r²SCAN+rVV10 gives orthorhombic PbO a hole density of states mass of 8.3 m_e, an effective density of valence states at 300 K of 6e+20 per cm³ and a distance to the next valence band of 0.06 eV.
r²SCAN+rVV10 gives Ag(HF2)F3 in P-1 a hole density of states mass of 3.2 m_e, an effective density of valence states at 300 K of 1.4e+20 per cm³ and a distance to the next valence band of its spin of 0.03 eV.
r²SCAN+rVV10 predicts that orthorhombic PmBr2Cl in Cmcm, orthorhombic has a hole density of states mass of 2.0 m_e, an effective density of valence states at 300 K of 7.3e+19 per cm³ and a distance to the next valence band of 0.15 eV.
r²SCAN+rVV10 gives orthorhombic LuSAt in Pmmn, orthorhombic a hole density of states mass of 0.66 m_e, an effective density of valence states at 300 K of 1.3e+19 per cm³ and a distance to the next valence band of 0.38 eV.
r²SCAN+rVV10 gives monoclinic CuTcCl6 in C2/m, monoclinic a hole density of states mass of 3.5 m_e, an effective density of valence states at 300 K of 1.6e+20 per cm³ and a distance to the next valence band of its spin of 0.25 eV.
r²SCAN+rVV10 gives monoclinic C8H7CuO2S in Pc, monoclinic a hole density of states mass of 1.4 m_e, an effective density of valence states at 300 K of 4e+19 per cm³ and a distance to the next valence band of 1.06 eV.
r²SCAN+rVV10 predicts that triclinic LaSe2I2 in P-1, triclinic has a hole density of states mass of 3.8 m_e, an effective density of valence states at 300 K of 1.9e+20 per cm³ and a distance to the next valence band of 0.15 eV.
r²SCAN+rVV10 predicts that triclinic SnSO4 in P-1, triclinic has a hole density of states mass of 1.3 m_e, an effective density of valence states at 300 K of 3.6e+19 per cm³ and a distance to the next valence band of 0.94 eV.
r²SCAN+rVV10 predicts that Ra(H2PO2)2 in Ccce has a hole density of states mass of 2.8 m_e, an effective density of valence states at 300 K of 1.2e+20 per cm³ and a distance to the next valence band of 0.04 eV.
r²SCAN+U+rVV10 predicts that orthorhombic ZrVO2Cl2 in Pmm2, orthorhombic has a hole density of states mass of 15 m_e, an effective density of valence states at 300 K of 1.5e+21 per cm³ and a distance to the next valence band of its spin of 0.21 eV.
r²SCAN+rVV10 predicts that ThBrCl3 in Cmcm has a hole density of states mass of 10 m_e, an effective density of valence states at 300 K of 8.2e+20 per cm³ and a distance to the next valence band of 0.00 eV.
r²SCAN+rVV10 gives monoclinic AgAuI2Cl2 in C2/c, monoclinic a hole density of states mass of 4.6 m_e, an effective density of valence states at 300 K of 2.5e+20 per cm³ and a distance to the next valence band of 0.11 eV.
r²SCAN+U+rVV10 predicts that triclinic MnSb2F12 in P-1, triclinic has a hole density of states mass of 17 m_e, an effective density of valence states at 300 K of 1.8e+21 per cm³ and a distance to the next valence band of its spin of 0.00 eV.
r²SCAN+rVV10 predicts that SiAsS in P-1 has a hole density of states mass of 1.6 m_e, an effective density of valence states at 300 K of 5.1e+19 per cm³ and a distance to the next valence band of 1.37 eV.
r²SCAN+rVV10 predicts that RbTlNpSe3 in P21/m has a hole density of states mass of 1.8 m_e, an effective density of valence states at 300 K of 5.9e+19 per cm³ and a distance to the next valence band of its spin of 0.10 eV.
r²SCAN+rVV10 predicts that orthorhombic Bi2O3 in Pbcn, orthorhombic has a hole density of states mass of 3.6 m_e, an effective density of valence states at 300 K of 1.7e+20 per cm³ and a distance to the next valence band of 0.00 eV.